| crystal | space group | functional | atomic volume [A^3/atom] |
|---|---|---|---|
| AgHf₂Pd₃ | P4mm, no. 99 | rev-vdW-DF2 | 17.3 |